Q: What does r2SCAN+rVV10 give for a surface Si atom (bonded to Si and 4 Ti, and to Ti of the adsorbate; level with the adsorbate-free surface's top heavy atom) beside reacted Ti(NEtMe)4 (split into C9H24N3Ti (on Si and Ti) and C3H8N (on Ti)) on bare C54-TiSi2(001) (coverage 0.64 per nm²) (remark: the thin slab distorts; the surface is metastable, as it has a lower form; other products may be lower)?
A: The Si–Si bond length is 2.46 Å, the shortest Si-Ti bond distance is 2.61 Å, the largest bond length d(Si–Ti) is 2.82 Å and the Si–Ti bond length to the adsorbate is 2.67 Å.